HSE06 run on tetragonal RuO2 (space group P4_2/mnm) finished: density of states within about 0.4 eV of the Fermi energy = 0.226 states/eV per atom
TM run on AlB2-type ScB2 (space group P6/mmm), under biaxial strain of -0.8% in the (0001) plane finished: density of states within about 0.2 eV of the Fermi energy = 0.303 states/eV per atom, average Fermi velocity = 6.202 10⁵ m/s, E(ε) − E(0) = 2.401 meV atom⁻¹, mean biaxial stress (tension positive) = -4.351 GPa
vdW-DF2 run on trigonal PbRuTeO6 (space group P312), pressure: 5 GPa finished: volume per atom = 15 Å^3/atom
PET-OMat-S (machine-learned potential) run on tetragonal ScPd2Cu (space group I4/mmm) finished: formation enthalpy = -0.7 eV/atom
HSE06 run on orthorhombic Sr2MnO3 (space group Immm), uniaxially strained by +1% along [010], zero transverse strain (remark: doubtful: the k-mesh, or the interpolation on it, may be too coarse) finished: maximum site-projected spin moment = 3.471 μ_B
r2SCAN run on cubic Ba2AgSb (space group Fm-3m) finished: formation enthalpy = -0.9 eV/atom
r2SCAN run on hexagonal TiCoSi (space group P6_3mc) finished: ρ × λ parallel to the c axis = 10.32 10⁻¹⁶ Ω m²
LDA run on monoclinic BiPTe2I2 (space group Pm) finished: calculated electronic band gap = 0.7 eV